r2SCAN molecular dynamics gives the carbon recoil atom in SiC (carborundum) (No. 216) (individual trajectory, 184-atom cell, T = 0 K, struck atom bound to 4 Si atoms and given 20.6 eV of kinetic energy, directed about 3° from [111] and 68° from the direction of a bonding partner, Si atom 3.2 Å forward along the recoil axis at a lateral offset of 1.6 Å) a distance of the struck atom from its site (at 2.47 fs) of 0.44 Å, a distance of the struck atom from its site (at 3.72 fs) of 0.66 Å, a distance of the struck atom from its site (at 5 fs) of 0.87 Å, a distance of the struck atom from its site (at 7.71 fs) of 1.28 Å, a distance of the struck atom from its site (at 10.72 fs) of 1.67 Å and a distance of the struck atom from its site (at 16.45 fs) of 2.22 Å.